DFT results

Q: What does r2SCAN+D3(BJ) give for a sheet of 1T-TaS2 (P-3m1) (1 layer)?
A: The average nearest-neighbor distance is 2.468 Å, the thickness excluding van der Waals radii is 3.035 Å and the lattice parameter along the a axis is 3.372 Å.